First-principles data

[PBEsol + defect scattering theory] Al3Zr [No. 139], Al3Zr-type structure (remark: not checked against measurements; this defect holds the excess only above a site fraction of about 2e-05 at 400 °C): residual resistivity per at.% of excess Al (dilute limit, with Al on Zr's site as the compensating defect) = 36.4 μΩ cm